r²SCAN predicts that KF in Fm-3m has a highest polar LO phonon frequency of 324 1/cm. Measurements on it find a zone-centre LO phonon of 326 cm⁻¹ (cubic).
r²SCAN predicts that BiZnO3 in R3 has a highest polar LO phonon frequency of 587 1/cm.
r2SCAN and r2SCAN+rVV10 gives TeS2 in C2 a highest polar LO phonon frequency of 413 1/cm.
r²SCAN predicts that LaTiSbO6 in P312 has a highest polar LO phonon frequency of 714 1/cm.
r2SCAN+U and HSE06 predicts that layered perovskite potassium tetrafluoromanganate(II) has a highest polar LO phonon frequency of 496 1/cm.
r2SCAN+U and HSE06 predicts that Ca2MnNb2O8 in C2/c has a highest polar LO phonon frequency of 825 1/cm.
r²SCAN gives AlNbO4 in Pnc2 a highest polar LO phonon frequency of 912 1/cm.
r²SCAN predicts that AgCd2GaS4 in I-42m has a highest polar LO phonon frequency of 362 1/cm.